amorphous InGaZnO4 (cooled at 270 K/ps), Ga atom (bonded to 4 O; 3.38 Å from the defect) at interstitial H (charge -1; as H on metal; nearest metals Zn at 1.7 Å, In at 2.0 Å, Zn at 2.1 Å, Ga at 2.7 Å and Ga at 3.4 Å) by LAK on r2SCAN geometries (remark: such values missed their lab check; a learned potential made the glass; usually not the lowest form at this charge) → quadrupole coupling C_Q of ⁷¹Ga 11.7 MHz